DFT results

[LDA] Tl2ZnF4 (space group I4/mmm): volume = 15.6 Å³ per atom
[r2SCAN+D3(BJ)] C6H2F4O2 (space group P21/c), at 1 GPa: volume = 9.8 Å³ per atom
[PET-MAD-S 1.6+D3(BJ) (machine-learned potential)] ordered Zn0.8Hg0.2Se0.2Te0.8 (space group P1): volume = 28.0 Å³ per atom
[r2SCAN] Ga4Al3P4As3 (space group R3m): volume = 21.4 Å³ per atom
[PET-OMAD-S (machine-learned potential)] Ga2Ge2Te7 (space group C2/m): volume = 37.4 Å³ per atom
[r2SCAN] MnScSb2 (space group P-3m1): volume = 23.7 Å³ per atom
[PBEsol] ZrNb2VN4 (space group P2/m), AFM, alternating (100) planes: volume = 10.4 Å³ per atom
[r2SCAN] CdSr2MoO5 (space group Immm): volume = 16.0 Å³ per atom